{"compound": "Al2SiO5 on (0001) GaN", "system": "Ga atom (bonded to 1 O at 1.89 Å and 3 N at 1.93 to 1.95 Å; bonded to the added O; 0.9 Å into the GaN from the interface at the Ga face (0001) of GaN) at a Ga dangling bond (backed by three N) with added OH (charge 0; 0.2 Å into the amorphous Al2SiO5 from the interface at the Ga face (0001) of GaN) in a stack", "method": "HSE06 ΔSCF", "remark": "atoms' shifts narrowly missed their lab check; one small model of the interface", "core-level Ga 2p binding-energy shift (relative to the same atom without the defect) [eV]": 0.71}